First-principles data

When the reaction HfCp(NMe2)3 → C11H22HfN3* + H* (by C-H scission; HfCp(NMe2)3 = (cyclopentadienyl)tris(dimethylamido)hafnium) at a full inhibitor layer of pyridine (bound by pyridine → C5H4N* + ½ H2; 4.7 per nm²) on Cu (111), bare (supercell area 1.48 nm², p$_{gas}$ = 10 Pa) is calculated with transition-state theory on optB88-vdW//r2SCAN+rVV10 (remark: not checked against measurements; a product has no bond to the surface, and might desorb; the inhibitors move aside, over an unknown barrier; with estimated vibrations), the log10 of the reverse rate constant in s⁻¹ at 250 °C is 0.8.
We ran LDA on perovskite-type KTaO$_3$ ((001) film, -3% epitaxial strain, I4cm structure) (remark: not checked against measurements; functionals give different space groups) and found that its strain energy referenced to the fully relaxed, stress-free cell is 180.1 meV per formula unit and its mean biaxial stress (negative if compressive) is -13.9 GPa.
When the gas-phase dissociative electron attachment e⁻ + SiH2Br2 → SiH2Br⁻ + Br is calculated with CCSD(T)//ωB97X-D3(BJ) (remark: not checked against measurements), the thermodynamic threshold energy at 0 K is 1.89 eV.
We ran optB86b-vdW on r2SCAN geometries on Ag diffusion by exchange with a vacancy in tantalum disilicide (P6$_2$22) (substitutional on the Si site, paired with V_Si) (remark: not checked against measurements) and found that its solute–vacancy binding energy (positive = attractive) is 0.03 eV.
We ran optB88-vdW//rev-vdW-DF2 on the reaction Al(CH3CH(CH2)CH3)(EtCp)* → Al(CH3CH(CH2)CH3)* + (EtCp)* on Al/Ni-terminated NiAl(110) (remark: the same calculation in rev-vdW-DF2 missed its lab check) and found that its reaction barrier measured from the adsorbed reactant is 0.53 eV.
When the gas-phase dissociative electron attachment e⁻ + IrI(CO) → Ir(CO) + I⁻ is calculated with B2GP-PLYP-D3(BJ)//ωB97X-D3(BJ) (remark: not checked against measurements; a ground state's spin is unsure), the thermodynamic threshold energy at 0 K is -0.69 eV.
We ran transition-state theory on r2SCAN+rVV10 on the reaction Si-O + H2O → Si-OH + H-O of one molecule with one Si-O bond in densified amorphous SiO$_2$ network (attack on the Si of an SiO4 unit at one 1.65 Å bond chosen for a low saddle point, leaving O shared by 2 Si with a bridging angle of 123°) (remark: not checked against measurements; the glass is a bond-switching model; no tunnelling or back reaction) and found that its log10 prefactor (s⁻¹, incl. ZPE term, 25 °C) is 15.0, its intrinsic rate constant at 400 °C with the molecule in place at the bond (log10 of the value in s⁻¹) is 10.2, its log₁₀ of the pseudo-first-order rate constant per bond in s⁻¹, in equilibrium with gas at 1 bar and 400 °C is 4.8, its log10 prefactor (s⁻¹, incl. ZPE term, 400 °C) is 14.0, its intrinsic rate constant at 900 °C with the molecule in place at the bond (log10 of the value in s⁻¹) is 11.6 and its log₁₀ of the pseudo-first-order rate constant per bond in s⁻¹, in equilibrium with gas at 1 bar and 900 °C is 5.0.
When the aqueous cleavage of the Ge-O bond of GeH2(SiH3)-OH (a cluster model of SiGe) by F⁻ (3 further explicit waters, etchant at 1 mol/L, an alternative to the lowest path found, associative path) is calculated with ωB97M-V/SMD//B3LYP-D4 (remark: this method missed its lab check; rough, as a constrained structure stands in for a saddle), the effective activation Gibbs energy at 25 °C (maximum rise above the lowest preceding minimum, reactants included) is 88.1 kJ/mol.
We ran r2SCAN+rVV10 on Ag on Sn's site in free-standing monolayer SnO and found that its stable charge state at midgap Fermi level is -1 e.
When wurtzite Al0.67Sc0.33N with Hf on 4.17% of the cation sites and C on 4.17% of the anion sites (stress-free, one quasi-random Al30Sc16Hf2C2N46 cell) is calculated with r2SCAN (remark: not checked against measurements), the a is 3.304 Å and the cell length c is 4.974 Å.
We ran PBEsol on Sn on B's site in cubic BAs (F-43m) (charge +1) (remark: from a small supercell, whose images affect the defect strongly) and found that its separation between the tin atom and each of its 4 nearest arsenic atoms is 2.43 Å and its Sn–As bond-stretching force constant (4 nearest As neighbours) is 13.4 eV/Å².
When a single Pt-for-Rh substitution in the uppermost atomic plane of Rh(110) is calculated with BEEF-vdW on rescaled rev-vdW-DF2 geometries (remark: the same calculation in rev-vdW-DF2 missed its lab check on pure metals; run without spin, though it may be magnetic), the substitution energy E$_{sub}$ (Pt on the Rh site, elemental solid reference states) is -0.33 eV and the E$_{seg}$ (vs. equivalent site 5.2 Å deep, negative when this site is preferred) is -0.31 eV.
When the gas-phase reaction CH3CH2OH → CH3CHOH + H is calculated with a collision-limit estimate on r2SCAN-D4//PBE0-D3(BJ) with Lindemann falloff (remark: not checked against measurements), the log10(k$_{max}$ / s⁻¹) at 300 °C in 100 Pa N$_2$, with k$_{max}$ an upper bound on the rate constant is -16.5.
We ran B2GP-PLYP-D3(BJ)//ωB97X-D3(BJ) on the gas-phase dissociation ZrEt4 → ZrEt3 + C2H5 (remark: not checked against measurements) and found that its bond dissociation energy at 0 K is 2.98 eV.
We ran r2SCAN on an O atom (neighbours Ga at 1.87 Å (which has 4 O), Zn at 2.01 Å (4 O), In at 2.09 Å (5 O); 2.37 Å from the defect) at an O vacancy (charge +2; the missing O was bonded to 2 In and 1 Zn; nearest metals Zn at 2.1 Å, In at 2.4 Å, In at 2.4 Å, Zn at 3.0 Å and In at 3.3 Å) in amorphous In-Ga-Zn-O (In:Ga:Zn = 5:1:6) (remark: not checked against measurements; a learned potential made the glass; includes a lasting rearrangement of the glass; without the cell's charged background, about 0.2 eV higher per unit of positive charge; with the core hole its sign may differ) and found that its O 1s binding energy shift in the initial-state approximation, relative to the O mean in the pristine film is 0.45 eV and its change in the atom's initial-state O 1s binding energy on introducing the defect is 0.62 eV.
When the Cl_Se + V_Se pair on opposite faces of a free-standing 2H-WSe$_2$ monolayer is calculated with HSE06 (remark: such sites, shapes and spins missed their lab check), the net magnetic moment from spin at q = +1 is 0.0 μ_B, the nearest-neighbour Cl–W distance in charge state +1 is 2.42 Å, the Bader charge on Cl (q = +1) is -0.57 e, the net magnetic moment from spin at q = 0 is 1 μ_B, the nearest-neighbour Cl–W distance in charge state 0 is 2.42 Å and the Bader charge on Cl (q = 0) is -0.59 e.